DFT results

Formula & Space group & System & Theory & Remark & Result \\
\hline
Y3Ag2Al & P4/mmm & - & r2SCAN+rVV10 & - & volume per atom 23.4 Å³/atom \\
Hf2Pt3Ni3 & P63/mmc & neutral Pt-on-Hf antisite (site 2 of 2), 48-atom cell, from the pure elements & r2SCAN+rVV10 & - & ΔEf 4.09 eV \\
Cu2Sb-type MnAlGe & P4/nmm & In substituting for Ge, 1 in 8 & DFT-PBEsol & - & N(E) within ~0.4 eV of EF 0.502 states/eV per atom; spin polarisation near the Fermi level -29.59 %; cell spin magnetic moment 14.87 μ_B; maximum spin magnetic moment on a single atom 1.935 μ_B \\
TaMo15 & Pm-3m, No. 221 & point defect V(Mo)^× (site 2 of 4), 32-site supercell, μ_Ta at the Ta-rich limit & DFT-r2SCAN & - & ΔEf 3.30 eV \\
VRu3Te6 & R-3, No. 148 & - & DFT-PBEsol & - & K0 94 GPa \\
ordered In0.5Ga0.5P0.75Sb0.25 & P1, No. 1 & point defect V(P)^× (next to 3 Ga and 1 In), 32-atom cell, μi = μi(pure element) & DFT-r2SCAN & - & ΔEf 3.26 eV \\
cadmium iodide & P-3m1, No. 164 & ultrathin sheet, 2-layer & PBEsol+D3(BJ) & - & IP 6.35 eV \\
CaIr2Zn4(101) slab & I4/mmm, No. 139 & thickness t = 12.3 Å & PET-OMAD-S (machine-learned potential) & - & E_surf 1.51 J/m^2 \\
Mg4Sc4CoNi & Cmmm & - & DFT-PBEsol & - & volume per atom 19.6 Å³/atom \\
BeHgS2 & R3m & Sb substituting for Hg, 1 in 13 & PET-OMAD-S+D3(BJ) (machine-learned potential) & - & substitution energy 0.19 eV \\
Nb5Cr4Fe(101) slab & P4/mmm, No. 123 & thickness t = 12.0 Å & DFT-PBEsol & - & N(E) within ~0.2 eV of EF 0.951 states/eV per atom; spin polarisation near the Fermi level 7.59 %; maximum spin magnetic moment on a single atom 2.773 μ_B \\
Zr3PdCu2Al3 & P-62m, No. 189 & point defect Zn(Cu), 1/12 substitution & DFT-r2SCAN & - & N(E) within ~0.4 eV of EF 0.477 states/eV per atom \\
ordered Sn2.5Si0.5N4 & R-3m, No. 166 & - & PET-OMAD-S+D3(BJ) (machine-learned potential) & - & K0 194 GPa \\
CoTeI & P2_1/m, No. 11 & ultrathin sheet, 2-layer & SCAN & - & IP 5.11 eV \\
pentatantalum trisilicide & Fmmm, No. 69 & - & DFT-HSE06 & - & N(E) within ~0.4 eV of EF 0.286 states/eV per atom \\
PbB2Se4 & I422 & (100) surface, 7.4 Å film & HISS+SOC & - & calculated Eg 1.93 eV \\
Cs2SnZn2Te4 & C2/m & (010) surface, 9.0 Å film & DFT-r2SCAN & - & E_vac − E_CBM 2.68 eV \\
Fe2Pd4Ni5 & C2/m, No. 12 & - & EAM (force field) & - & Hill shear modulus 45.77 GPa; isotropic Young's modulus in the Voigt–Reuss–Hill (VRH) scheme 124.7 GPa; highest Γ-point phonon frequency of the simulation cell 251.5 cm^-1; ν_VRH 0.363; polycrystalline longitudinal elastic wave velocity vl 4.630 km/s; polycrystalline shear wave velocity 2.148 km/s \\
SrAu2AgZn2(11-20) slab & P-3m1, No. 164 & thickness t = 8.9 Å & HISS+SOC & - & calculated Eg 0.00 eV \\
ordered In0.5Ga0.5Te0.25Se0.5S0.25 & Pm, No. 6 & - & PET-OMAD-S+D3(BJ) (machine-learned potential) & - & E_form -0.43 eV atom⁻¹ \\
Ge4STe3 & Cm & neutral O interstitial, 32-atom cell, from the pure elements & DFT-PBEsol & - & ΔEf -0.67 eV \\
YMo3WCu3O12 & R-3 & - & HSE03 & doubtful: it includes the strain energy of another functional's geometry & enthalpy of mixing ΔH_mix from the Im-3 end members YW4Cu3O12 and YMo4Cu3O12 -11.88 meV per atom \\
ordered Ba0.5Ca0.5ZnGe & P-3m1, No. 164 & point defect V(Zn)^×, periodic cell with 24 atoms & DFT-PBEsol & - & N(E) within ~0.4 eV of EF 0.374 states/eV per atom \\
ordered GeSe0.5Te0.5 & Pmc2_1, No. 26 & ultrathin sheet, 1 layer thick & DFT-HSE06 & - & IP 4.53 eV \\
ordered Mg0.5Cd0.5S(010) slab & Cm, No. 8 & thickness t = 6.1 Å & TASK & - & calculated Eg 3.95 eV \\
Sr2ScAg4Ge3 & P-4m2, No. 115 & - & DFT-r2SCAN & - & N(E) within ~0.4 eV of EF 0.434 states/eV per atom \\
Ru5Rh7 & P2/m, No. 10 & point defect V(Rh)^× (next to 10 Rh and 2 Ru), periodic cell with 24 atoms & DFT-HSE06 & - & N(E) within ~0.4 eV of EF 0.837 states/eV per atom \\
PdNiF6(11-20) slab & R-3, No. 148 & thickness t = 9.8 Å & r2SCAN+rVV10 & - & total magnetic moment per atom 0.25 Bohr magnetons per atom \\
Al3GaBP5 & Cm, No. 8 & - & DFT-PBEsol & - & directionally averaged hole effective mass (harmonic mean) 0.297 m_0; Hill shear modulus 55.60 GPa; isotropic Young's modulus in the Voigt–Reuss–Hill (VRH) scheme 139.6 GPa; highest Γ-point phonon frequency of the simulation cell 671.6 cm^-1; enthalpy of mixing ΔH_mix from the Imm2 end members Al3B2P5 and Al3Ga2P5 17.90 meV per atom; ν_VRH 0.255 \\
Hf2Ni4ZnIn(10-10) slab & P-3m1, No. 164 & thickness t = 10.8 Å & optPBE-vdW & doubtful: it includes the strain energy of another functional's geometry & E_surf 2.15 J/m^2 \\
La2Ni9Si & Cmmm & neutral La vacancy, 36-atom cell & rVV10 & - & N(E) within ~0.4 eV of EF 1.152 states/eV per atom \\
CsAuClF2(100) slab & C2/m, No. 12 & thickness t = 9.4 Å & r2SCAN+SOC & - & E_vac − E_CBM 4.70 eV \\